Computed values

N2NbTa [P-6m2] was studied in DFT-PBE (remark: without LO-TO splitting), where its highest Γ-point phonon frequency equals 596 cm-1.
Within PET-OMat-S+D3(BJ) (machine-learned potential), CaSc2Se2Te2 [P2/m] is found to have an E_f of -1.56 eV/atom.
Within PBEsol+D3(BJ), the neutral phosphorus vacancy (site 2 of 2) in Al3In3P2Sb4 [P3m1] (36-atom cell, from the pure elements) (remark: doubtful) is found to have a formation energy E_f of 2.29 eV.
Within DFT-PBEsol, a (0 1 0)-oriented surface of B4ThW [Cmmm] (4.8 Å film) is found to have a density of states within about 0.2 eV of the Fermi energy of 0.871 states/eV per atom.
Within DFT-PBE, phosphorus on the sulfur site in calcium sulphide (CaS) [R-3m] (under +1.2% of biaxial strain in the (111) plane, 1 in 16) is found to have a substitution energy of 3.35 eV.
A (1 1 0)-oriented surface of zinc-blende GeSn (8.6 Å film, hydrogen-capped) was studied in DFT-PBE, where its ionisation energy equals 4.55 eV.
A sheet of V2Cl2FBr3 was studied in DFT-PBE (remark: doubtful), where its work function equals 5.79 eV.
Within DFT-PBEsol, the (10-10) surface of Ba3Al3SiGe2 [R32] (6.6 Å film) (remark: doubtful: it includes the strain energy of another functional's geometry) is found to have an E_surf of 0.89 J m-2.
BaCaZr2O6 [Imm2] was studied in DFT-PBE, where its average volume per atom equals 14.2 Å^3/atom.
Within PET-OMat-S (machine-learned potential), Al12Cu3Pt [Im-3m] is found to have an average volume per atom of 15.0 Å^3/atom.
GeNi2Si [P21/m] was studied in SevenNet-0 (machine-learned potential) (remark: without LO-TO splitting), where its highest Γ-point phonon frequency equals 338 cm-1.
Within DFT-PBEsol, yttrium on the hafnium site in HfZr4 [P-6m2] (25% Y) is found to have a density of states within about 0.4 eV of the Fermi energy of 1.113 states/eV per atom.